Neutral antisite Zr on the Hf sublattice (next to 9 Hf and 5 Pd) in ordered Hf1.5Zr0.5Pd in No. 99 (cell size N_atoms = 24) was studied in LAK, where its mean density of states in a window of roughly ±0.4 eV centred on E_F equals 0.626 states/eV per atom.

Within rMS-RPBEl, Ag2CdAlTe4 in No. 5 is found to have a mean density of states in a window of roughly ±0.4 eV centred on E_F of 0.519 states/eV per atom.

Within HSE06, a (110)-oriented surface of BaTiS4 in No. 15 (12.7 Å thick layer) is found to have a valence band maximum below the vacuum level of 5.37 eV.

Te substituting for Se (site 2 of 3) in La3MnGaSe7 in P63 (1 in 28) was studied in r²SCAN (remark: not the ground state), where its length of lattice vector a equals 10.60 Å, its cell length c equals 6.526 Å, its mean separation between the doped site and its nearest neighbour (NN) equals 2.600 Å and its volume change per atom equals 0.750 %.

A thin film exposing the (001) face of Ca3Ni4In4 (~8 Å thick, indexed on the ordered crystal's axes, outermost In replaced by Zn) was studied in GGA-PBEsol, where its E_vac − E_F equals 3.95 eV.

The neutral Hf vacancy in HfAuAl in No. 187 (cell size N_atoms = 36) was studied in LDA (remark: doubtful), where its mean density of states in a window of roughly ±0.4 eV centred on E_F equals 0.565 states/eV per atom.

A neutral Hg vacancy (site 1 of 2) in Hg2ZnSe3 in P3m1 (24-atom cell, from the pure elements) was studied in OFR2, where its E_f equals 1.78 eV.

The (010) surface of NaNiO2 in P21/c (13.5 Å film) was studied in GGA-PBEsol, where its EA equals 3.67 eV.

Sc4Au2AgGa in No. 166 was studied in HSE06, where its calculated bandgap equals 0.00 eV.

Ag substituting for Au in Nb3Au in P4/mmm (1 in 8) was studied in GGA-PBEsol, where its substitution energy equals 0.92 eV.

Within BEEF-vdW, neutral He at an interstitial site in FePd6Zn5 in No. 12 (supercell size: 24 atoms, reference: pure elements) (remark: doubtful: it includes the strain energy of another functional's geometry) is found to have an E_f of 4.52 eV.

A (11-20)-oriented surface of ordered Sn0.5Ge1.5C in No. 156 (5.4 Å thick layer) was studied in GGA-PBEsol, where its mean density of states in a window of roughly ±0.2 eV centred on E_F equals 0.261 states/eV per atom.

Within LDA, an atomically thin sheet of TiSnPtSe6 in No. 149 (4-layer) is found to have an EA of 5.73 eV.

MgLi2SiSe4 in No. 121 was studied in PET-OMat-S (machine-learned potential), where its shear modulus (VRH average) equals 16.44 GPa, its E_VRH equals 42.71 GPa, its elastic stiffness constant C11 equals 54.31 GPa, its elastic stiffness constant C12 equals 33.08 GPa, its elastic stiffness constant C13 equals 25.33 GPa and its elastic stiffness constant C33 equals 45.84 GPa.

SrRhAuGa2 in No. 129 was studied in PET-MAD-S 1.6 (machine-learned potential), where its lowest zone-centre optic mode frequency (negative when imaginary) equals 51.09 cm⁻¹.

The neutral K vacancy in KCu4S3 in No. 123 (cell size N_atoms = 32) was studied in HSE06, where its mean density of states in a window of roughly ±0.4 eV centred on E_F equals 0.412 states/eV per atom.